According to ωB97X-D3(BJ), gaseous HfF2Cl2 (name: dichlorodifluorohafnium) has a Hf-F distance (center to ligand) of 1.891 Å, a Hf-Cl distance (center to ligand) of 2.330 Å, a Cl-Hf-Cl angle of 111 degrees, a smallest Cl-Hf-F angle of 109 degrees, a largest Cl-Hf-F angle of 110 degrees and a F-Hf-F angle of 108 degrees.